Simulation summary

| formula | symmetry | theory | remark | formation energy per atom [eV/atom] | experimental value |
|---|---|---|---|---|---|
| AgAu | P6̄m2 | PBE | - | 0.0 | Ag0.5Au0.5 (alloy, Fm-3m): formation enthalpy = -0.95 kcal/mol (solid solution) |
| CoFeMnNi | P4mm | LDA | doubtful: it includes the strain energy of another functional's geometry | 0.2 | - |
| N₃Ru₂Zr | I4/mmm | LDA | doubtful: it includes the strain energy of another functional's geometry | -0.7 | - |
| CdPt₂Se₃ | P3̄m1 | r²SCAN | doubtful: it includes the strain energy of another functional's geometry | -0.5 | - |
| Sn4SiC3 | P3m1 | r²SCAN | doubtful: it includes the strain energy of another functional's geometry | 1.2 | - |
| HfMn4P2 | Pmn21 | PBE | - | -0.7 | - |
| Ga₂S₂Te | I4/mmm | PBE+D3 | doubtful: it includes the strain energy of another functional's geometry | -0.1 | - |
| CuPt-ordered GaP₀.₅As₀.₅ | R3m | PBE+D3(BJ) | doubtful: it includes the strain energy of another functional's geometry | -0.3 | - |
| BiLi₂NbO₆ | R3̄ | MACE-MPA-0 (machine-learned potential) | - | -2.0 | - |
| CuGaLa₂Ni₈ | P6̄m2 | MACE-MPA-0 (machine-learned potential) | - | -0.3 | - |
| CoFe₃Ni₅Pd₃ | Pmm2 | PBE | - | -0.1 | - |
| MoSe₄Sn | P3m1 | r²SCAN | doubtful: it includes the strain energy of another functional's geometry | -0.4 | - |